| compound | symmetry | functional | electronic DOS in a window of about ±0.2 eV centered on the Fermi energy [states/eV per atom] |
|---|---|---|---|
| ZrV₅Ga₂N₂ | Amm2 | r²SCAN | 0.754 |
| BaMgYWO₆ | Cm | vdW-DF-C09 | 0.561 |